Calculated properties

Mg2PN3 [Cmc21], +1% uniaxial strain along [001], other dimensions held by r2SCAN -> static dielectric constant 9.3